Within r2SCAN, an O atom (bonded to 1 In, 1 Ga and 2 Zn; 3.47 Å from the defect) at interstitial H (charge -1; as a hydroxyl; nearest metals Zn at 2.5 Å, Zn at 2.6 Å, In at 2.6 Å, In at 2.8 Å and Ga at 2.9 Å) in InGaZnO$_{4}$ (amorphous) (remark: such values missed their lab check; a learned potential made the glass; metals trap two of the electrons, and in HSE06 such forms are almost never as stable as charge +1; includes a lasting rearrangement of the glass) is found to have an electric quadrupole coupling constant C_Q of the O-17 nucleus of -2.55 MHz and a quadrupole asymmetry parameter η of 0.38.